With MACE-MPA-0 (machine-learned potential), we obtain for CoNiTa (P6_3/mmc) (on the lattice of TaIrCo) (remark: without LO-TO splitting) a top zone-centre optical mode of 200 cm⁻¹.
With rev-vdW-DF2, we obtain for Sn2TaSe4Te2 (C2/m) (remark: without LO-TO splitting) a top zone-centre optical mode of 197 cm⁻¹.
With DFT-r2SCAN, we obtain for ordered ZnS0.25Se0.75 (Cm) (remark: without LO-TO splitting) a top zone-centre optical mode of 300 cm⁻¹.
With DFT-PBEsol, we obtain for ordered Cd0.75Zn0.25Se0.75Te0.25 (Cm) (at 1.5 GPa) (remark: without LO-TO splitting) a top zone-centre optical mode of 207 cm⁻¹.